First-principles data

Formula & Symmetry & System & Method & Remark & Result & experiment \\
\hline
4H-SiC & - & S atom occupying a C lattice site paired with a C vacancy defect (S(C)–v(C)), on the hexagonal site of C and the hexagonal site of C, net spin 1 μB at charge +1 and 0 μB at charge 0 & hybrid DFT (HSE06) & such barriers missed their lab check, and real ones can be far lower & classical capture barrier from the configuration-coordinate curves (electron capture at charge +1) 0.58 eV; Marcus capture barrier (electron capture at charge +1) 0.43 eV; classical capture barrier from the configuration-coordinate curves (hole capture at charge 0) 1.44 eV; Marcus capture barrier (hole capture at charge 0) 0.61 eV & - \\
amorphous In-Ga oxide (In:Ga = 1:5) & - & Ga atom (bonded to 5 O; 2.32 Å from the defect) at an O vacancy (charge +2; the missing O was bonded to 4 Ga; nearest metals Ga at 2.2 Å, Ga at 2.3 Å, Ga at 3.1 Å, Ga at 3.1 Å and Ga at 3.1 Å) & DFT (r2SCAN) & not checked against measurements; a learned potential made the glass; includes a lasting rearrangement of the glass; without the cell's charged background, about 0.2 eV higher per unit of positive charge; with the core hole its sign may differ & initial-state Ga 1s binding-energy shift (relative to its element's mean in the defect-free film) 0.22 eV; initial-state Ga 1s binding-energy shift (relative to the same atom without the defect) 0.17 eV & - \\
alpha-Al₂O₃ & R3̄c, no. 167 & Hf atom occupying an Al lattice site paired with an O interstitial (Hf(Al)–Oᵢ), charge -1 & DFT (r2SCAN) & such values missed their lab check & initial-state O 1s binding-energy shift from the perfect crystal (one atom 2.8 Å from the defect's centre, the highest in value of 4 sorts there) -0.01 eV; initial-state O 1s binding-energy shift from the perfect crystal (one atom 2.9 Å from the defect's centre, the lower in value of 2 sorts there) -0.39 eV; initial-state O 1s binding-energy shift from the perfect crystal (one atom 2.9 Å from the defect's centre, the higher in value of 2 sorts there) -0.19 eV; initial-state O 1s binding-energy shift from the perfect crystal (mean over 2 atoms 3.2 Å from the defect's centre) -0.26 eV; initial-state O 1s binding-energy shift from the perfect crystal (one atom 3.9 Å from the defect's centre) -0.76 eV; initial-state O 1s binding-energy shift from the perfect crystal (one atom 4.5 Å from the defect's centre) -0.64 eV & - \\
reaction AlH(EtCp)* → Al(EtCp)* + H* on Al-terminated NiAl(100) & - & - & rev-vdW-DF2 & - & Al-H distance in the transition state (breaking bond) 2.75 Å; magnitude of the transition state's imaginary frequency (rigid slab) 558 cm-1; net Bader charge on the adsorbate in the transition state -3.23 e; zero-point correction to the forward barrier -0.08 eV & - \\
reaction in water in which H₂O₂, acting with the F⁻ anion, oxidizes the Si–Ge bond of SiH(OH)₂-GeH₃ (a molecular model of SiGe) & - & 3 further explicit waters, etchant at 1 mol/L, its parts already together, multistep oxidation & PBE0-D3(BJ)/SMD//B3LYP-D4 & this method missed its lab check & Gibbs energy of the reactant complex relative to the separated reactants (25 °C) 1.5 kJ/mol; Gibbs energy of the first transition state relative to the separated reactants (Si-F forms, 25 °C) 36.3 kJ/mol; Gibbs energy of the first intermediate relative to the separated reactants (adduct, 25 °C) 25.7 kJ/mol; Gibbs energy of the second intermediate relative to the separated reactants (with the bond broken and a new group on the center, 25 °C) -5.7 kJ/mol; Gibbs energy of the third transition state relative to the separated reactants (Ge-O forms, O-O breaks and 2 H transfers, 25 °C) 42.9 kJ/mol; Gibbs energy of the product complex relative to the separated reactants (25 °C) -452.0 kJ/mol & - \\
near-interface O vacancy complexed with 2 H atoms at o-Hf₀.₅Zr₀.₅O₂(100)/a-SiO₂ & - & 1.9 Å into the amorphous SiO2 from interface 1 & hybrid DFT (HSE06) & one site in one model; shallow levels aren't counted; the passivant doesn't stay bonded at the defect; the defect moves or rebonds away from this site & stable charge with the Fermi level at the VBM of orthorhombic Hf0.5Zr0.5O2 4 e; stable charge with the Fermi level at the CBM of orthorhombic Hf0.5Zr0.5O2 -2 e & - \\
gaseous Co(EtCp)(OH)⁻ & - & triplet, anion of: (ethylcyclopentadienyl)(hydroxo)cobalt & ωB97X-D3(BJ) & - & shortest Co-C distance (center to ligand) 2.193 Å; longest Co-C distance (center to ligand) 2.216 Å; Co-O distance 1.888 Å; EtCp-Co-O angle 176 degrees & - \\
ferroelectric Pca2_1 HfO₂(111) film sandwiched between Ru(0001) electrodes under short-circuit conditions & - & 6 cation planes thick, hcp Ru strained to fit the film, abrupt single-domain model, polarization counted from cubic fluorite, with 1/2 O removed for each outermost cation at its top interface, polarized away from the top interface & LDA on r²SCAN+rVV10 geometries & not checked against measurements & shift of the top interface's electron barrier from the stoichiometric interface's -0.17 eV & - \\
HfO₂ & Pca2₁, no. 29 & Y atom occupying a Hf lattice site paired with an Y atom occupying a Hf lattice site (Y(Hf)–Y(Hf)), charge -1, spin 1/2, about C1 symmetry, nucleus: Hf with 7 O at 2.05 to 2.21 Å, 2.15 Å from the atom with the most spin & r²SCAN on HSE06 geometries & this charge is never the stable one; the electron may be partly the host's own & net spin on the atom (in its Voronoi cell) -0.016 electrons & - \\
H₃PO₄-induced splitting of the Si–N bond in a water-solvated silicon nitride cluster (SiF₃-NHSi(OH)₃) & - & 3 further explicit waters, etchant at 1 mol/L, associative path & ωB97M-V/SMD//B3LYP-D4 & this method missed its lab check; the change with temperature is unreliable; another path, with a much lower barrier, may be taken instead; ωB97M-V's Si-N barriers are far below those from measured etch rates & Gibbs energy barrier at 80 °C (largest rise from the reactants or any minimum reached first) 45.3 kJ/mol; log10 of the Eyring rate per bond in s⁻¹ (80 °C, 1 mol/L of etchant) 6.2; Gibbs energy barrier at 160 °C (largest rise from the reactants or any minimum reached first) 63.8 kJ/mol; log10 of the Eyring rate per bond in s⁻¹ (160 °C, 1 mol/L of etchant) 5.3 & - \\
wurtzite AlN & P6₃mc, no. 186 & Hf atom occupying an Al lattice site paired with an Y atom occupying an Al lattice site (Hf(Al)–Y(Al)), charge 0, spin 1/2, about C1 symmetry, nucleus: N with 2 Al at 1.82 to 1.84 Å, 1 Hf at 2.02 Å and 1 Y at 2.19 Å, 2.02 Å from the atom with the most spin & hybrid DFT (HSE06) & - & net p spin on the atom (in its PAW sphere) 0.012 electrons & - \\
p(2×2) asymmetric-dimer reconstruction of clean Ge(100) & - & surface Ge atom (bonded to 3 Ge, and to C of the adsorbate; 0.5 Å below the adsorbate-free surface's top heavy atom) beside the adsorbed product of the step MgCp2 → Mg(C5H5)* + C5H5*, coverage 0.78 per nm² & r²SCAN ΔSCF on r²SCAN+rVV10 geometries & its lab check passed, but had no case like this; a 3p hole stands in for the 3d one; the product may have lower forms & core-level Ge 3d5/2 binding energy (from the vacuum level of the adsorbate-free surface, calibrated to one measured line) 34.16 eV; core-level Ge 3d5/2 binding-energy shift (relative to the substrate's own line) 0.36 eV; initial-state part of the Ge 3d5/2 shift (relative to the substrate's own line) 0.33 eV; final-state (screening) part of the Ge 3d5/2 shift (relative to the substrate's own line) 0.03 eV & - \\
C & Fd-3m & S on C's site next to interstitial H, net spin 1 μB at charge 0 and 0 μB at charge -1 & DD-r²SCAN + one-dimensional multiphonon theory with HSE06 coupling & such values missed their lab check badly, and real capture can be far faster & direct multiphonon capture cross-section at 300 K (electron capture at charge 0) 3.2e-15 cm² & - \\
aqueous-phase reaction between CH₃C(O)OOH and SiF₃(SiH₂PH₂) forming CH₃COOH and SiF₃(OSiH₂PH₂) & - & undissociated molecules at 1 mol/L in pure water, no explicit solvent & ωB97M-V/C-PCM//B3LYP-D4 & checked against only a few measurements & Gibbs energy of reaction at 25 °C -540.2 kJ/mol & - \\
gaseous Nb(vinyl)F4 & - & name: tetrafluoro(vinyl)niobium & G0W0@ωB97X-D3(BJ)//ωB97X-D3(BJ) & not checked against measurements & binding energy of occupied level 7 (counted from the highest, with levels of like energy grouped) 15.7 eV; binding energy of occupied level 8 (counted from the highest, with levels of like energy grouped) 16.1 eV; binding energy of occupied level 9 (counted from the highest, with levels of like energy grouped) 16.7 eV; binding energy of occupied level 10 (counted from the highest, with levels of like energy grouped) 16.9 eV; binding energy of occupied level 11 (counted from the highest, with levels of like energy grouped) 17.0 eV; binding energy of occupied level 12 (counted from the highest, with levels of like energy grouped) 17.5 eV & - \\
a free-standing (001) film of 6 cation layers cut from tetragonal (P42/nmc) Hf0.5Zr0.5O2 & - & indexed on a 3.6 × 3.6 × 5.2 Å cell, Hf and Zr in alternate planes, with 4 H2O taken up on each face per 26 Å² cell & HSE06 on r²SCAN+rVV10 geometries & not checked against measurements; the bare film is only metastable; it may have no barrier to the lower form; some molecules are loosely bound and turn easily; sensitive to the arrangement of H; only metastable & change in ionisation energy from the bare film (from the bulk band edge, mean of both faces) -0.66 eV & - \\
hexagonal GeO₂ & - & diffusion of interstitial Ga, path: the lowest for long-range travel along one line, charge +3 & DFT (r2SCAN) & not checked against measurements & migration barrier 0.38 eV & - \\
product complex of the gas-phase protolysis Sc(Me-amd)3 + HCl → Sc(Me-amd)2Cl + HMe-amd & - & singlet; HMe-amd: N,N'-dimethylacetamidine, Me-amd: N,N'-dimethylacetamidinate & ωB97X-D3(BJ) & - & H-N distance (bond that the reaction forms) 1.02 Å; H-N Mayer bond order (bond that the reaction forms) 0.91 & - \\
aqueous conversion of [VO(NH2OH)(H2O)4]²⁺ (distorted octahedral, doublet, ligand bound by 1 O on N, protonated at amine N) to [VO(NH2OH)(H2O)3]²⁺ (trigonal bipyramidal, doublet, ligand bound by 1 O on N, protonated at amine N) & - & balanced by liquid water; ligand, in any protonation state: hydroxylamine & ωB97M-V/SMD//B3LYP-D4 with no outer waters & not checked against measurements & standard Gibbs energy change at 25 °C 12.4 kJ/mol & - \\
layered hexagonal (held flat) ZnO with Li on 25% of the cation sites and Al on 25% of the cation sites & - & stress-free, one quasi-random Zn24Li12Al12O48 cell & HSE06 on r²SCAN+rVV10 geometries & not checked against measurements & energy relative to the wurtzite phase 69.6 meV per formula unit & - \\
bixbyite In2O3 & Ia-3 & Hf on In's site next to interstitial F, charge +1, spin 1/2, on the In site with 6 O at a mean 2.19 Å, about C1 symmetry, nucleus: Hf with 1 F at 2.07 Å and 6 O at 2.07 to 2.17 Å, part of the defect, 2.12 Å from the atom with the most spin & PBEsol on HSE06 geometries & a lower, rearranged state exists; the isotropic part lacks core polarization & isotropic ¹⁷⁷Hf hyperfine coupling a -12.2 MHz; axial ¹⁷⁷Hf hyperfine coupling b (A∥ = a + 2b) -0.05 MHz & - \\
Nb(cyclo[CCHCHCHCH]) adsorbed on Si-terminated NbSi2(10-12) precovered with 15.6 Si per nm² & - & 1.53 nm² cell & rev-vdW-DF2 & this method missed its lab check on clean surfaces; the surface itself rearranges; the layer rearranges into a lower form than its reference; the layer has a lower arrangement that the search missed; the layer is metastable & formation energy (against Nb(s), CH4(g) and H2(g)) 3.76 eV & - \\
hexagonal BN & - & Be atom occupying a B lattice site (Be(B)), net spin 1 μB at charge 0 and 0 μB at charge -1 & DFT (r2SCAN) & this method missed its lab check & transition level above valence band (0/-1) 0.45 eV; transition level below conduction band (0/-1) 4.34 eV & BN (zinc blende, F-43m): defect level above the valence band 0.3 eV (for Be, acceptor, activation energy, electrical measurements) \\
zircon-type ZrSiO₄ & - & Ba atom occupying a Si lattice site (Ba(Si)), with the pure elements as reservoirs & r²SCAN with HSE06 band edges & not converged with the cell's size; not checked against measurements & formation energy with Fermi level in mid gap 8.80 eV; most stable charge with Fermi level in mid gap -2 e & - \\